As$_{2}$BeSi (space group Pna2$_{1}$) | r²SCAN | average electron effective mass 0.34 m₀
ordered NaSbS$_{0.5}$TeSe$_{0.5}$ (space group P1) | r²SCAN | average electron effective mass 0.19 m₀
BeCdGeS2O2 (space group C2) | r2SCAN+D3(BJ) | average electron effective mass 0.27 m₀
ordered Ba$_{0.5}$Ca$_{0.5}$As (space group P-6m2) | r²SCAN (remark: doubtful: the gap is so narrow that the bands may be inverted) | average electron effective mass 0.23 m₀